| Crystal | Symmetry | Functional | Remark | Formation energy referenced to the Cm phases of SnWO<sub>5</sub> and GeWO<sub>5</sub> [meV per atom] |
|---|---|---|---|---|
| SnGe2W3O15 | Cm | PBE | doubtful: it includes the strain energy of another functional's geometry | -0.022 |